First-principles data

We ran PBE on PdGe [F-43m] and found that its E_f is -0.01 eV atom⁻¹. We ran PET-MAD-S 1.6+D3(BJ) (machine-learned potential) on K5AuPBi [#186] and found that its E_f is -0.52 eV atom⁻¹. When GeScGaSe4 [#119] is calculated with r2SCAN (remark: doubtful: it includes the strain energy of another functional's geometry), the E_f is -0.79 eV atom⁻¹. We ran TPSS on Mo4Cr2CN [P-3m1] (remark: doubtful: it includes the strain energy of another functional's geometry) and found that its E_f is 0.20 eV atom⁻¹.